When Al6PAs3Sb2 (space group P3m1) (pressurized to 2 GPa) is calculated with PET-OMat-S (machine-learned potential), the atomic volume is 24.4 Å3/atom.
When FeNiBi2 (space group Cmmm) is calculated with DFT-PBEsol, the atomic volume is 19.5 Å3/atom.
When VTaO4 (space group R-3m) is calculated with DFT-PBE, the atomic volume is 10.0 Å3/atom.
We ran MACE-MPA-0 (machine-learned potential) on Hg4Sn2S5Te (space group P3m1) (pressurized to 2 GPa) and found that its atomic volume is 23.1 Å3/atom.